DFT results

binary-encounter-Bethe (BEB) theory on Hartree-Fock orbitals with an ωB97M-V threshold gives gaseous ZrBr (name: zirconium monobromide) (remark: not checked against measurements; Hartree-Fock's electronic state may differ from DFT's; a ground state's spin is unsure) an electron-impact ionization rate constant (Maxwellian EEDF, T_e = 2 eV) of 1.6e-15 m³/s, an electron-impact ionization rate constant (Maxwellian EEDF, T_e = 3 eV) of 7.6e-15 m³/s, an electron-impact ionization rate constant (Maxwellian EEDF, T_e = 5 eV) of 3.1e-14 m³/s and an electron-impact ionization rate constant (Maxwellian EEDF, T_e = 10 eV) of 1.1e-13 m³/s.
rev-vdW-DF2 gives the elementary step SiHCH3* → SiCH3* + H* on Si-terminated MoSi2(10-11) (hexagonal phase) (remark: not checked against measurements) a ΔE_rxn (species adsorbed separately) of -0.50 eV.
r2SCAN-D4//PBE0-D3(BJ) gives the gas-phase reaction [InH2(vinyl)]2 → 2 InH2(vinyl) (remark: not checked against measurements) a ΔH_diss(298 K) of 93.3 kJ/mol.
r2SCAN+rVV10 predicts that TiO2:Al (rutile, 2 Al_Ti + 1 V_O in 16 f.u.) (lowest arrangement found, (001) film at -2% biaxial strain, space group Fmm2) (remark: not checked against measurements; the rutile cell can't hold a distortion that may lower it) has a relative contribution of O orbitals to the VB edge of 0.99 and a fractional contribution of titanium to the conduction band edge of 0.96.
DD-PBE0 on HSE06 geometries predicts that a gallium vacancy in beta-Ga2O3 (charge -1, spin 1, on the Ga site with 4 O at a mean 1.84 Å, about C2h symmetry, nucleus: Ga with 4 O at 1.82 to 1.88 Å, 3.24 Å from the atom with the most spin, mean of 4 alike) has a ⁶⁹Ga quadrupole coupling constant of 15.5 MHz and a spin density integrated over the atom's Voronoi cell of -0.001 electrons.
HSE06 (relaxed in HSE06) predicts that interstitial H in amorphous In-Zn oxide (In:Zn = 1:2) (156-atom sample no. 1) (remark: a learned potential made the glass; the activation energy is too high, to judge by measurements) has a long-range migration barrier from the lowest-energy site, charge state +1 of 1.23 eV.
transition-state theory on ωB97M(2)//PBE0-D3(BJ) predicts that the gas-phase reaction La(iBu)3 → LaH(iBu)2 + Me2C=CH2 (remark: not checked against measurements; the saddle lies below the separated products) has a log10 k∞ (s⁻¹) at 200 °C of 5.5, a log10 k∞ (s⁻¹) at 300 °C of 6.9 and a log10 k∞ (s⁻¹) at 400 °C of 8.0.
r2SCAN with HSE06 band edges predicts that a zinc atom occupying a tin lattice site in cassiterite (SnO2) (in the growth that favours it most, with chemical potentials relative to the elements of -2.18 eV for Zn and -3.41 eV for Sn) (remark: the defect may not keep this charge in a larger cell; not checked against measurements) has a ΔE_f(q = +2) with the Fermi energy at the VBM of 4.12 eV.
DLPNO-CCSD(T)/CBS//B3LYP-D4 plus ωB97M-V/SMD solvation gives Si–O bond scission in Si(OH)2F-OSi(OH)3, a molecular model of SiO2, via acidic hydrolysis with H3O⁺ in water (3 further explicit waters, etchant at 1 mol/L, associative path) (remark: this method missed its lab check; probably too high, as the hydronium must stay beside the bond) a Gibbs free energy of the reactant complex relative to the separated reactants at 25 °C of 28.9 kJ/mol, a G(TS1) − G(separated reactants) for Si–O formation at 25 °C of 70.0 kJ/mol, a Gibbs free energy of the first intermediate (adduct) relative to the separated reactants at 25 °C of 65.1 kJ/mol, a Gibbs energy ΔG of the 2nd intermediate (addition complex) relative to the infinitely separated reactants at 25 °C of 90.2 kJ/mol, a Gibbs free energy change for forming the third intermediate (adduct) from the isolated reactants at 25 °C of 88.1 kJ/mol and a relative Gibbs energy of the post-reaction complex (25 °C, separated reactants as zero) of 57.6 kJ/mol.
rev-vdW-DF2//r2SCAN+rVV10 gives the reaction Mo(C6H6)2 → C12H11Mo* + H* (by C-H scission, on the surface's metal atoms) at a full inhibitor layer of aniline (bound by aniline → C6H6N* + ½ H2; 4.5 per nm²) on clean (100) surface of TiN (1.78 nm² cell) (remark: not checked against measurements; a spectator ligand has slipped on or left its metal) an activation energy E_a referenced to the adsorbed state of 4.39 eV.
ωB97M-V/SMD//B3LYP-D4 with no outer waters and a literature proton hydration energy gives the formation of the [MoO(OH)4]⁻ anion by H⁺ release from aqueous [MoO(OH)3(H2O)] (remark: this method missed its lab check; the method's mean absolute error on like measurements is 4.1 log units) an ionisation constant pKa at 25 °C of 1.6 and a Δ_rG⦵(25 °C) of 9.3 kJ/mol.
DFT-r2SCAN predicts that planar-constrained hexagonal h-Al0.67Sc0.33N with 2.08% of the cations replaced by Gd (stress-free, one quasi-random Al31Sc16GdN48 cell) (remark: not checked against measurements) has a unit-cell edge length a of 3.452 Å and a lattice constant c of 4.306 Å.
CCSD(T)//ωB97X-D3(BJ) predicts that dissociative electron attachment to gas-phase Re(OH)3 producing Re(OH)2⁻ and OH (remark: not checked against measurements) has a thermochemical threshold at 0 K of 2.99 eV.
ωB97M-V//r2SCAN+rVV10 gives TaCl5 adsorbed on amorphous SiO2 with 4.1×10¹⁴ OH/cm² (1.45 nm² cell) (remark: not checked against measurements; one patch of a glass that a learned potential made; the slab has a lower form) an adsorption energy for molecular (undissociated) adsorption, negative if favourable of -1.25 eV.
r2SCAN+rVV10 on rescaled rev-vdW-DF2 geometries gives N out-diffusion at the Ir(111) surface (the most weakly bound atom of an adsorbed layer of 5.2 N atoms/nm² (3 per cell), with the others left on the surface, from its most stable site 2.15 to 4.3 Å deep to that up to 2.15 Å deep) (remark: not checked against measurements) a zero-point-exclusive overall barrier height of 2.22 eV.
DFT-PBEsol predicts that a cluster of 4 Ir atoms on the bare RuO2(110) surface (unreacted with the surface) (remark: the same calculation in r2SCAN+rVV10 missed its lab check; the slab's magnetism may be an artefact) has an energy of the heaped or upright form less the flat-lying form of 0.84 eV.